Computed values

At the DFT (PBE) level, orthorhombic SiGe [Iba2] shows a N(E) within ~0.2 eV of E_F of 0.138 states/eV per atom. At the DFT (PBEsol) level, trigonal Pb2Ge5C [P3m1] shows a N(E) within ~0.2 eV of E_F of 0.299 states/eV per atom. According to revPBE, RhCuAl2 [Fm-3m] (+3.38% shear strain between [001] and [110]) has a N(E) within ~0.2 eV of E_F of 0.360 states/eV per atom and a mean Fermi velocity ⟨v_F⟩ of 8.340 10⁵ m/s. According to DFT (PBEsol), orthorhombic Se [Pmma] has a N(E) within ~0.2 eV of E_F of 0.470 states/eV per atom. At the DFT (PBEsol) level, K [R-3m] (remark: doubtful: the k-mesh, or the interpolation on it, may be too coarse) shows a N(E) within ~0.2 eV of E_F of 0.799 states/eV per atom and a mean Fermi velocity ⟨v_F⟩ of 7.243 10⁵ m/s. According to DFT (LDA), VPtNi [Pmmm] (-3% biaxial strain in the (001) plane) has a N(E) within ~0.2 eV of E_F of 0.742 states/eV per atom. At the DFT (PBEsol) level, orthorhombic C3Si5 [Amm2] shows a N(E) within ~0.2 eV of E_F of 0.237 states/eV per atom. At the SCAN level, rhombohedral TaMoC2 [R-3m] (at a pressure of 9 GPa) shows a N(E) within ~0.2 eV of E_F of 0.413 states/eV per atom and a mean Fermi velocity ⟨v_F⟩ of 6.125 10⁵ m/s. According to DFT (PBEsol), rhombohedral Fe2Pt2SnSb [R3m] has a N(E) within ~0.2 eV of E_F of 1.294 states/eV per atom, a spin polarization near the Fermi level of -70.28 % and a largest atomic spin magnetic moment of 3.050 μ_B. At the SCAN level, cubic PbH2 [Fm-3m] (remark: doubtful) shows a N(E) within ~0.2 eV of E_F of 0.119 states/eV per atom. According to DFT (PBEsol), HfW4C5 [R-3m] (remark: doubtful) has a N(E) within ~0.2 eV of E_F of 0.419 states/eV per atom. According to PBE+D3(BJ), TaMoSe4 [P-6m2] has a N(E) within ~0.2 eV of E_F of 0.441 states/eV per atom. According to PBEsol+U, Bi2TiAlO6 [P4/mmm] has a N(E) within ~0.2 eV of E_F of 0.273 states/eV per atom. According to DFT (PBEsol), tetragonal Co3BN3 [P4/mmm] (remark: not the ground state) has a N(E) within ~0.2 eV of E_F of 0.721 states/eV per atom, a spin polarization near the Fermi level of 2.18 % and a largest atomic spin magnetic moment of 0.677 μ_B. According to DFT (LDA), tetragonal LaMnAg2 [P4/mmm] has a N(E) within ~0.2 eV of E_F of 0.760 states/eV per atom, a mean Fermi velocity ⟨v_F⟩ of 3.983 10⁵ m/s, a spin polarization near the Fermi level of -21.73 % and a largest atomic spin magnetic moment of 3.824 μ_B. At the DFT (PBEsol) level, tetragonal AlCu [P4/mmm] (ε_biax = +1.5% in the (001) plane) shows a N(E) within ~0.2 eV of E_F of 0.314 states/eV per atom, a mean Fermi velocity ⟨v_F⟩ of 9.130 10⁵ m/s and an average of the two in-plane principal stresses (tension taken as positive) of 2.275 GPa. According to DFT (PBE), L12 Ag3In (remark: doubtful) has a N(E) within ~0.2 eV of E_F of 0.316 states/eV per atom and a mean Fermi velocity ⟨v_F⟩ of 11.80 10⁵ m/s. At the WC level, LaAlRu [Imma] shows a N(E) within ~0.2 eV of E_F of 0.668 states/eV per atom. At the DFT (r2SCAN) level, hexagonal Eu6AgIn [P-6m2] (remark: doubtful) shows a N(E) within ~0.2 eV of E_F of 0.879 states/eV per atom and a spin polarization near the Fermi level of 37.81 %. At the DFT (r2SCAN) level, cubic TiPtAl2 [Fm-3m] (in the unit cell of TiNiAl2) shows a N(E) within ~0.2 eV of E_F of 0.435 states/eV per atom, a mean Fermi velocity ⟨v_F⟩ of 4.324 10⁵ m/s, a spin polarization near the Fermi level of 82.52 %, a modulus of rigidity (Hill average) of 92.54 GPa, a polycrystalline Young's modulus (Hill) of 241.3 GPa and an elastic stiffness coefficient c11 of 287.5 GPa. At the DFT (LDA) level, orthorhombic MoGeSi [Cmcm] (remark: doubtful) shows a N(E) within ~0.2 eV of E_F of 0.153 states/eV per atom. At the DFT (LDA) level, PbMoO3 [Pm-3m] (at 20 GPa) shows a N(E) within ~0.2 eV of E_F of 0.338 states/eV per atom. According to DFT (PBEsol), tetragonal LuNi2B2C [I4/mmm] (at a pressure of 6 GPa) has a N(E) within ~0.2 eV of E_F of 0.479 states/eV per atom. According to rVV10, monoclinic TiPdS4 [P2/m] (in the unit cell of HfPdS4) (remark: doubtful) has a N(E) within ~0.2 eV of E_F of 0.208 states/eV per atom. At the DFT (PBE) level, trigonal InTaCSn [P3m1] (at a pressure of 0.5 GPa) shows a N(E) within ~0.2 eV of E_F of 0.451 states/eV per atom and a mean Fermi velocity ⟨v_F⟩ of 3.693 10⁵ m/s. According to DFT (r2SCAN), orthorhombic Ag6ZnSn [Pmm2] (at a pressure of 5 GPa) has a N(E) within ~0.2 eV of E_F of 0.310 states/eV per atom. At the SCAN level, monoclinic HfTiGe2Si2 [C2] ([001] axis strained uniaxially by -1.6%) shows a N(E) within ~0.2 eV of E_F of 0.323 states/eV per atom. At the PBE+D3(BJ)+SOC level, tetragonal CuSe [P4/nmm] ([100] axis strained uniaxially by -2.25%) shows a N(E) within ~0.2 eV of E_F of 0.666 states/eV per atom and a mean Fermi velocity ⟨v_F⟩ of 4.668 10⁵ m/s. At the MS2 level, Au2PdSn [Fm-3m] shows a N(E) within ~0.2 eV of E_F of 0.408 states/eV per atom and a mean Fermi velocity ⟨v_F⟩ of 8.636 10⁵ m/s. At the SCAN level, LiAg3 [I4/mmm] (+0.5% biaxial strain in the (001) plane) shows a N(E) within ~0.2 eV of E_F of 0.278 states/eV per atom and a mean Fermi velocity ⟨v_F⟩ of 11.27 10⁵ m/s. At the DFT (r2SCAN) level, Sr3Zr3In2N2 [P-4m2] shows a N(E) within ~0.2 eV of E_F of 0.529 states/eV per atom. According to rVV10, rock-salt SiC [Fm-3m] has a N(E) within ~0.2 eV of E_F of 0.167 states/eV per atom, a mean Fermi velocity ⟨v_F⟩ of 5.200 10⁵ m/s and an energy relative to the P3m1 phase of 84.41 meV/atom.